Simulation summary

When CeThO4 (R-3m) is calculated with DFT-r2SCAN, the bulk elastic modulus is 194 GPa.
We ran r²SCAN+rVV10 on CuGa (P63/mmc) and found that its formation enthalpy is -0.02 eV/atom.
We ran RPBE on CoPd2(001) (I4/mmm) (slab: large) and found that its oxygen adsorption energy calculated with the RPBE functional is 1.74 eV.
We ran r²SCAN+rVV10 on the (01-12) surface of Li4HgSn3F18 (R-3) and found that its surface energy is 0.47 J/m2.
When ReO3-type AlF3 is calculated with DFT-r2SCAN, the stabilisation energy of the self-trapped hole relative to the delocalised hole is 1.37 eV and the depth of the in-gap state of the self-trapped hole is 3.48 eV.
Experimentally, Be2SiO4 (R-3) has a density of 2.96 g/cm³ (phenacite, from X-ray cell). When phenacite (Be2SiO4) is calculated with DFT-r2SCAN, the theoretical density is 2.97 g/cm3, the E_hull (compound itself excluded from the hull) is -15 meV per atom and the E_coh per atom is 6.39 eV/atom.
When Na9Ti3AlAs8 (C2) is calculated with DFT-PBEsol, the theoretical density is 3.17 g/cm3 and the E_hull (compound itself excluded from the hull) is 84 meV per atom.
When Ni2SbTe2 (P63/mmc) is calculated with r²SCAN+rVV10, the formation enthalpy is -0.28 eV/atom.